Calculations on Ba3Ru2O7 [I4/mmm] with r2SCAN yield a shear modulus μ of 68 GPa and a tensile modulus of 175 GPa.
With r2SCAN, we obtain for rhombohedral TaCu3Se3S [#160] a shear modulus μ of 25 GPa and a tensile modulus of 62 GPa.
With r2SCAN, we obtain for Zr2Nb2C3 [R-3m] a shear modulus μ of 142 GPa and a tensile modulus of 352 GPa.
Calculations on NaCdSbS3 [C2/c] with r2SCAN yield a shear modulus μ of 15 GPa and a tensile modulus of 37 GPa.
With r2SCAN, we obtain for orthorhombic In2Au2Ba [#62] a shear modulus μ of 19 GPa and a tensile modulus of 50 GPa.
Calculations on D019 AlZr3 with r2SCAN yield a shear modulus μ of 49 GPa and a tensile modulus of 126 GPa. When AlZr3 (L1_2, Pm-3m) is measured, the Young's modulus is 135 GPa.
Calculations on post-perovskite IrNaO3 with r2SCAN yield a shear modulus μ of 57 GPa and a tensile modulus of 147 GPa.
Calculations on monoclinic Fe3Re7 [#4] with r2SCAN yield a shear modulus μ of 93 GPa and a tensile modulus of 254 GPa.
With r2SCAN+rVV10, we obtain for Li2SnTeO6 [Pnn2] a shear modulus μ of 66 GPa and a tensile modulus of 166 GPa.
Calculations on tetragonal ordered HgSn0.5Si0.5As2 [#82] with r2SCAN+rVV10 yield a shear modulus μ of 29 GPa and a tensile modulus of 75 GPa.
Calculations on hexagonal BiSnRh2 [#187] with r2SCAN yield a shear modulus μ of 52 GPa and a tensile modulus of 139 GPa.
With r2SCAN, we obtain for monoclinic ordered RhSn0.5Ge0.5 [#14] a shear modulus μ of 63 GPa and a tensile modulus of 166 GPa.